First-principles data

We ran rev-vdW-DF2 on the surface reaction BHOH_ads → BOH_ads + H_ads on single-crystal Ru(0001) (remark: not checked against measurements; a bond is so stretched that an adsorbate may be little more than its pieces) and found that its reaction energy (each species adsorbed separately) is -0.18 eV.
We ran PBE0-D3(BJ)//ωB97X-D3(BJ) on e + Co(OAc) → Co+ + OAc- + e (ion-pair production, gas phase) (remark: not checked against measurements) and found that its thermochemical threshold energy at 0 K is 8.22 eV.
When a Si dangling bond back-bonded to three Si atoms near the SiO2/Si(001) interface (0.7 Å into the Si from interface 2, total charge +1, reaction: Si-H + H on an anion → bare Si + H2) is calculated with DFT-HSE06 (remark: one path at one site in one model; an end point may not be fully relaxed; the reactants have a lower arrangement; this method missed its lab check), the energy of the initial state relative to the neutral dangling bond alone, H2 in the gas and a hole at the valence edge of Si is 0.01 eV.
We ran DFT-HSE06 on a Si dangling bond (backed by three O) near the interface of SiO2 on Si0.5Ge0.5(001) strained to Si (3.6 Å into the amorphous SiO2 from interface 2, total charge 0, reaction: Si• + HCl → Si-Cl + H) (remark: one path at one site in one model; an end point may not be fully relaxed; not checked against measurements) and found that its energy of the initial state relative to the neutral dangling bond alone and HCl in the gas is 0.11 eV, its energy of the transition state relative to the neutral dangling bond alone and HCl in the gas is 0.51 eV, its energy of the final state relative to the neutral dangling bond alone and HCl in the gas is -0.27 eV and its reaction energy from separated reactants to separated products is -0.37 eV.